DFT results

ScVN2 (space group Fd-3m) was studied in DFT-PBEsol, where its V/N equals 9.6 Å3/atom.

scheelite-type DyVO4 was studied in DFT-r2SCAN, where its crystallographic density D_x equals 6.53 g/cc and its energy relative to competing phases equals 23 meV atom⁻¹.

Lu2MoO5 (space group Pnma) was studied in DFT-r2SCAN, where its crystallographic density D_x equals 8.42 g/cc, its energy relative to competing phases equals 162 meV atom⁻¹ and its atomisation energy per atom equals 6.63 eV/atom.

Within r2SCAN+DMFT at 600 K with a fixed double counting, the Hf-Ti-Co-Sn compound Hf2Ti3Co8Sn3 (space group Pm-3m) (double counting: fixed, bands: r2scan, kelvin: 600) is found to have a relative DMFT spectral weight of the magnetic ions at the poorer gap edge (taken as 0 for no gap or a gap set by a wide band) of 0.00 %.

Li3Cu3Ni2O8 (space group R-3m) was studied in r2SCAN+U, where its compression modulus equals 155 GPa.

Within r2SCAN+rVV10, GeMo2O7 (space group P21) (remark: the magnetic order is undecided) is found to have a largest atom-resolved magnetic moment of 0.15 μB, a volume magnetization μ_0M of 0.01 T, an absolute DOS spin polarization at E_F of 11 % and an energy by which FM order is favored over the best competing order of 1 meV per magnetic atom.

NiPd2O5 (nickel palladium oxide) (space group P-1) was studied in r2SCAN+U, where its formation energy from the elements equals -0.71 eV/atom.

A (112)-oriented surface of Mg-Au compound MgAu (space group P4_2/mmc) was studied in DFT-r2SCAN, where its surface energy γ equals 0.88 J m-2.

Within r2SCANh, Li3MoN3 (space group Cc) is found to have a V/N of 11.6 Å3/atom.

Within DFT-r2SCAN, a (10-12)-oriented surface of ScCrS3 (scandium chromium sulfide) (space group P6_322) (remark: may be polar) is found to have a surface energy γ of 0.89 J m-2.

Nb3Mn3AlSi2 (niobium manganese aluminum silicide) (space group P-62m) was studied in DFT-r2SCAN, where its formation energy from the elements equals -0.46 eV/atom.

Within DFT-r2SCAN, Ni3Ga2As (nickel gallium arsenide) (space group Pnma) is found to have a formation energy from the elements of -0.33 eV/atom.